Mo$_{2}$ThCaO$_{6}$ (space group Pmn2$_{1}$, no. 31)
functional: r²SCAN
net magnetic moment μ: 0.0 μ_B/atom

LiSi$_{2}$BO$_{6}$ (space group C2, no. 5)
functional: HSE06
calculated bandgap energy: 7.3 eV

ZrTiSe4 (space group P2/m)
functional: HSE06+D3
net magnetic moment μ: 0.0 μ_B/atom

Eu3In2C2 (space group I4/mmm)
functional: r²SCAN
E$_{form}$: -0.3 eV per atom

rhombohedral barium titanate
functional: GGA-PBEsol
E$_{form}$: -3.2 eV per atom
experimental value: BaTiO3 (P4mm): formation enthalpy -1647 kJ/mol (298 K)

AgSrP (space group P6$_{3}$/mmc, no. 194)
functional: evGW0
calculated bandgap energy: 0.7 eV

K$_{2}$RbAs (space group Fm$\bar{3}$m, no. 225)
functional: r²SCAN
cell volume per atom: 34 Å3/atom

CeCaO$_{3}$ (space group Pnma, no. 62)
functional: r²SCAN
G: 54 GPa
Young's modulus of elasticity: 142 GPa

WLa$_{2}$H$_{6}$ (space group Fm$\bar{3}$m, no. 225)
functional: r²SCANh
E$_{form}$: -0.5 eV per atom

Ga$_{6}$Ir$_{7}$Y$_{4}$ (space group Im$\bar{3}$m, no. 229), no spin
functional: r²SCAN
ρ$_{calc}$: 12.02 g cm⁻³
cohesion energy: 5.74 eV per atom
DOS at E$_{F}$: 0.46 per eV per atom

Sn$_{2}$Ag$_{2}$Sr (space group P4/nmm, no. 129)
functional: r²SCAN
ρ$_{calc}$: 7.04 g cm⁻³
energy relative to the most stable decomposition products: 21 meV/atom
cohesion energy: 3.17 eV per atom
DOS at E$_{F}$: 0.39 per eV per atom

NiLiF$_{3}$ (space group R3c, no. 161)
functional: r²SCAN+U
maximum local magnetic moment: 1.74 μB
magnetization: 0.00 T
energy of the lowest non-ferromagnetic order relative to the ferromagnetic state: -20 meV per magnetic atom